[DFT (PBEsol)] LaCoNiP₂ (space group I4̄m2): theoretical band-gap energy = 0.00 eV
[r2SCAN+D3(BJ)-ATM] YZnAsO (space group R3̄m), (112̄0) surface, 7.8 Å thin film: electron affinity χ = 2.76 eV
[mBEEF] CaMgCu (space group P2₁/c): N(E) within ~0.4 eV of E_F = 0.533 states/eV per atom
[PET-OMat-S (machine-learned potential)] WMoCr (space group P3m1): lowest ω_opt(Γ) (< 0 if imaginary) = 148.6 cm^-1